* amorphous HfO2 with 6.7 F per nm², C atom (bonded to H and 2 C) of intact adsorbed hexafluoroacetylacetone (enol), coverage 0.84 per nm²: r2SCAN+rVV10 (remark: one small patch, and a learned potential made the glass; the surface is metastable, as it has a lower form; a bond of the surface opens) bond length C-H 1.08 Å, shortest bond length C-C 1.33 Å, longest bond length C-C 1.51 Å, height above the adsorbate-free surface's top heavy atom -0.9 Å
* bare bixbyite In2O3(111), C atom (bonded to 3 H and C; C-C 1.52 Å) of intact adsorbed iPrOH, coverage 0.56 per nm²: r2SCAN+rVV10 bond length C-H 1.09 Å, height above the adsorbate-free surface's top heavy atom 2.7 Å
* a-SiO2 with 2.1 OSiMe3/nm² and 2.1 OH/nm², C atom (in C4H8O; bonded to 3 H and C) of reacted butanal (turned into C5H11O (with CH3 from the slab, on Si)), 0.69 nm⁻² coverage: r2SCAN+rVV10 (remark: one small patch, and a learned potential made the glass; the surface is metastable, as it has a lower form; other products may be lower) bond length C-H 1.09 Å, bond length C-C 1.52 Å, height above the adsorbate-free surface's top heavy atom 0.3 Å
* hydroxylated α-Al2O3(0001) slab carrying 15.3 bridging OH groups per square nanometer of surface, C atom (in a molecule with no bond to the surface; bonded to 2 H, C and P) of intact adsorbed BuPO3H2, 0.73 nm⁻² coverage: r2SCAN+rVV10 bond length C-H 1.09 Å, bond length C-C 1.53 Å, bond length C-P 1.79 Å, height above the adsorbate-free surface's top heavy atom 4.7 Å
* fluorinated wurtzite ZnO(10-10) with 11.9 F per nm², C atom (bonded to 3 H and Si; one of 2 alike) of intact adsorbed SiMe2(NMe2)2, 0.75 nm⁻² coverage: r2SCAN+rVV10 (remark: the surface is metastable, as it has a lower form; a bond of the surface opens) bond length C-H 1.09 Å, bond length C-Si 1.85 Å, height above the adsorbate-free surface's top heavy atom 3.2 Å
* Si0.5Ge0.5(100)-p(2×2) (clean, asymmetric-dimer model), C atom (bonded to 3 H and C) of intact adsorbed EtOH, 0.82 nm⁻² coverage: r2SCAN+rVV10 (remark: one random arrangement of the alloy) bond length C-H 1.09 Å, bond length C-C 1.50 Å, height above the adsorbate-free surface's top heavy atom 2.6 Å
* amorphous Si3N4 with 4.3 NH2 and 4.3 NH per nm², C atom (in a molecule with no bond to the surface; bonded to 3 H and Si; one of 3 alike) of intact adsorbed SiMe3(NMe2), coverage 0.86 per nm²: r2SCAN+rVV10 (remark: one small patch, and a learned potential made the glass; the surface is metastable, as it has a lower form) bond length C-H 1.09 Å, bond length C-Si 1.87 Å, height above the adsorbate-free surface's top heavy atom 1.9 Å
* clean Ru(0001) surface, C atom (bonded to H and 2 C, and to Ru of the surface; one of 4 alike) of intact adsorbed RuCp2, 0.99 nm⁻² coverage: r2SCAN+rVV10 (remark: partly dissociated, with a bond stretched by over 18%) bond length C-H 1.08 Å, shortest bond length C-C 1.43 Å, longest bond length C-C 1.49 Å, bond length C-Ru (to the surface) 2.20 Å, height above the adsorbate-free surface's top heavy atom 2.1 Å
* amorphous Ta2O5 with 4.7 OH per nm², C atom (in C4H10Al; bonded to 2 H, C and Al; one of 2 alike) of the adsorbed product of the step O-H* + AlEt3 → O-AlEt2* + C2H6, coverage 0.79 per nm²: r2SCAN+rVV10 (remark: one small patch, and a learned potential made the glass; the surface is metastable, as it has a lower form; the product may have lower forms) bond length C-H 1.10 Å, bond length C-C 1.54 Å, bond length C-Al 1.98 Å, height above the adsorbate-free surface's top heavy atom 0.2 Å
* bare Cu(111), C atom (bonded to 2 H, O and C; one of 3 alike) of intact adsorbed (3-aminopropyl)triethoxysilane, coverage 0.67 per nm²: r2SCAN+rVV10 bond length C-H 1.10 Å, bond length C-O 1.43 Å, bond length C-C 1.51 Å, height above the adsorbate-free surface's top heavy atom 3.2 Å
* GaAs(110) with one OH adsorbed at each top-layer Ga site and one H at each top-layer As site, C atom (in C2H6In; bonded to 3 H and In; one of 2 alike) of the adsorbed product of the step O-H* + InMe3 → O-InMe2* + CH4, 0.74 nm⁻² coverage: r2SCAN+rVV10 (remark: the surface is metastable, as it has a lower form; the product may have lower forms) bond length C-H 1.09 Å, bond length C-In 2.16 Å, height above the adsorbate-free surface's top heavy atom 2.2 Å
* bare TiN(100), C atom (in C9H21O3Ti; bonded to H, O and 2 C; one of 3 alike) of the adsorbed product of the step Ti(OiPr)4 → Ti(OiPr)3* + OiPr*, coverage 0.86 per nm²: r2SCAN+rVV10 (remark: not fully relaxed in its magnetic state; the product may have lower forms) bond length C-H 1.10 Å, bond length C-O 1.43 Å, bond length C-C 1.52 Å, height above the adsorbate-free surface's top heavy atom 3.2 Å
* clean, distorted cubic TaN(100) surface, C atom (bonded to H, 2 C and Co; one of 4 alike) of intact adsorbed CoCp2, 0.65 nm⁻² coverage: r2SCAN+rVV10 (remark: the thin slab distorts; the surface is metastable, as it has a lower form; partly dissociated, with a bond stretched by over 18%) bond length C-H 1.08 Å, shortest bond length C-C 1.41 Å, longest bond length C-C 1.46 Å, bond length C-Co 2.33 Å, height above the adsorbate-free surface's top heavy atom 2.3 Å
* bare Ge(100), with buckled dimers (p(2×2)), C atom (in C2H5; bonded to 3 H and C; one of 2 alike) of the adsorbed product of the step ZnEt* → Zn* + Et* (earlier: ZnEt2 dissociates at its bond to Et), coverage 0.78 per nm²: r2SCAN+rVV10 (remark: the product may have lower forms) bond length C-H 1.09 Å, bond length C-C 1.52 Å, height above the adsorbate-free surface's top heavy atom 1.4 Å
* AlN(10-10) (clean surface), C atom (in C4H10Al; bonded to 2 H, C and Al) of reacted AlEt3 (split into C4H10Al (on Al and N) and C2H5 (on Al)), 1.08 nm⁻² coverage: r2SCAN+rVV10 (remark: other products may be lower) bond length C-H 1.09 Å, bond length C-C 1.54 Å, bond length C-Al 1.98 Å, height above the adsorbate-free surface's top heavy atom 2.9 Å
* (2×2) adatom and rest-atom reconstruction of bare Si(111), C atom (bonded to H and 2 C, and to Si of the surface) of intact adsorbed pyridine, 0.65 nm⁻² coverage: r2SCAN+rVV10 (remark: the real surface's full reconstruction is left out) bond length C-H 1.09 Å, bond length C-C 1.49 Å, bond length C-Si (to the surface) 2.04 Å, height above the adsorbate-free surface's top heavy atom 2.0 Å
* OH-terminated anatase TiO2(001) (4.7 terminal OH nm⁻²), C atom (in C5H5Mg; bonded to H, 2 C and Mg; one of 5 alike) of the adsorbed product of the step O-H* + MgCp2 → O-Mg(C5H5)* + CpH, 0.78 nm⁻² coverage: r2SCAN+rVV10 (remark: the real surface's full reconstruction is left out; the product may have lower forms) bond length C-H 1.08 Å, shortest bond length C-C 1.41 Å, longest bond length C-C 1.42 Å, bond length C-Mg 2.36 Å, height above the adsorbate-free surface's top heavy atom 2.7 Å
* clean Co(0001) surface, C atom (in CH3; bonded to 3 H, and to 3 Co of the surface) of reacted ZnMe2 (split into CH3Zn (on Co) and CH3 (on Co)), 1.19 nm⁻² coverage: r2SCAN+rVV10 (remark: other products may be lower) bond length C-H 1.11 Å, shortest bond length C-Co (to the surface) 2.15 Å, longest bond length C-Co (to the surface) 2.17 Å, height above the adsorbate-free surface's top heavy atom 1.7 Å
* clean W(110) surface, C atom (bonded to 3 H and C; one of 4 alike) of intact adsorbed Si(OEt)4, 0.88 nm⁻² coverage: r2SCAN+rVV10 (remark: partly dissociated, with a bond stretched by over 18%; at best metastable, as a reacted form is lower) bond length C-H 1.09 Å, bond length C-C 1.51 Å, height above the adsorbate-free surface's top heavy atom 3.6 Å
* OH-terminated amorphous InGaZnO4 (6.9 OH nm⁻²), C atom (in C5H14NOSn; bonded to H, 2 C and Sn) of the adsorbed product of the step O-Sn(iPr)(NMe2)2* + H2O → O-Sn(iPr)(NMe2)(OH)* + HNMe2 (earlier: Sn(iPr)(NMe2)3 binds at O-H and loses NMe2 as HNMe2), 0.86 nm⁻² coverage: r2SCAN+rVV10 (remark: one small patch, and a learned potential made the glass; the surface is metastable, as it has a lower form; the product may have lower forms) bond length C-H 1.09 Å, shortest bond length C-C 1.52 Å, longest bond length C-C 1.53 Å, bond length C-Sn 2.16 Å, height above the adsorbate-free surface's top heavy atom 2.7 Å